Nb₃B₄ (space group No. 71) by r²SCAN+SOC -> electronic DOS in a window of about ±0.2 eV centered on the Fermi energy 0.280 states/eV per atom